{"compound": "rock-salt ZnS", "space_group": "Fm-3m", "method": "PBEsol+D3(BJ)", "heat of formation [eV/atom]": -0.67, "lab value": "ZnS (β, F-43m): formation enthalpy = -203 kJ/mol"}
{"compound": "ZnC2N2S2", "space_group": "C2/c, no. 15", "method": "DFT (r2SCAN)", "heat of formation [eV/atom]": 0.03}
{"compound": "CdSn5Te6", "space_group": "C2/m", "method": "DFT (r2SCAN)", "heat of formation [eV/atom]": -0.28}
{"compound": "tantalum molybdenum platinum selenide TaMo2PtSe8", "space_group": "P2/m, no. 10", "method": "DFT-LDA", "remark": "doubtful: it includes the strain energy of another functional's geometry", "heat of formation [eV/atom]": -0.41}
{"compound": "strontium platinum iodide Sr2PtI", "space_group": "P2_1/m, no. 11", "method": "PET-OMat-S (machine-learned potential)", "heat of formation [eV/atom]": -1.16}
{"compound": "Zr2GeAs3", "space_group": "P-4m2, no. 115", "method": "SG4", "heat of formation [eV/atom]": -0.91}
{"compound": "lutetium niobium oxide Lu3NbO7", "space_group": "Pnma, no. 62", "method": "hybrid DFT (HSE06)", "heat of formation [eV/atom]": -3.42}
{"compound": "intermetallic BaAu2", "space_group": "P6/mmm, no. 191", "method": "LAK", "heat of formation [eV/atom]": -0.93}